Simulation summary

[PBEsol] β-nickel monohydride: energy of formation = -0.13 eV per atom [observed: formation enthalpy = -4.4 kJ/mol]
[vdW-DF-C09] SrCd2As2 (P-3m1) (remark: doubtful: it includes the strain energy of another functional's geometry): energy of formation = -0.67 eV per atom
[r²SCAN] TaAs2 (tantalum diarsenide) (I4/mmm) (remark: doubtful: it includes the strain energy of another functional's geometry): energy of formation = -0.23 eV per atom
[r²SCAN] ZrNbCN (P3m1): energy of formation = -1.20 eV per atom
[AM05] NiCu2Al (F-43m) (remark: doubtful: it includes the strain energy of another functional's geometry): energy of formation = -0.29 eV per atom
[vdW-DF] ZnSiN2 (zinc silicon nitride) (R3m): energy of formation = -0.63 eV per atom
[MACE-MPA-0 (machine-learned potential)] Al2Sn (Fm-3m): energy of formation = 0.31 eV per atom
[PBE] Ga2BP3 (P3m1): energy of formation = -0.17 eV per atom
[PBEsol] GaAl2P2As (I-4m2): energy of formation = -0.46 eV per atom
[PBEsol] ZnSe (zinc(II) selenide) (P63/mmc): energy of formation = -0.39 eV per atom [observed: ZnSe (F-43m): formation enthalpy = -163.2 kJ/mol (298 K)]
[revPBE] HfNbC2 (P4/mmm): energy of formation = -0.79 eV per atom
[PBEsol] NaInSe2 (I4/mcm): energy of formation = -0.78 eV per atom